Computed values

With PET-OMat-S (machine-learned potential), we obtain for Pt3Fe3Cu2 in Cmmm a formation energy of -0.13 eV per atom.

Calculations on FeWCl7 (iron tungsten chloride) in P1, no. 1 with vdW-DF2 (remark: doubtful: it includes the strain energy of another functional's geometry) yield a formation energy of -1.02 eV per atom.

With r²SCAN-L, we obtain for W3Ti2Si2C7 in R3m, no. 160 (remark: doubtful: it includes the strain energy of another functional's geometry) a formation energy of 0.09 eV per atom.

With RPA@r²SCAN, we obtain for YGe2 (yttrium germanide) in I4/mmm, no. 139 a formation energy of -0.38 eV per atom.

With DFT (PBEsol), we obtain for TaCu in P4/mmm a formation energy of 0.12 eV per atom.

With r2SCAN meta-GGA, we obtain for Ru2MoCrN4 (ruthenium molybdenum chromium nitride) in P-6m2, no. 187 a formation energy of 0.03 eV per atom.

Calculations on Sr2In6Ge (strontium indium germanide) in P-3m1, no. 164 with HSE06 hybrid DFT yield a formation energy of -0.30 eV per atom.

With DFT (PBEsol), we obtain for BaTlO6I in P312, no. 149 a formation energy of -1.25 eV per atom.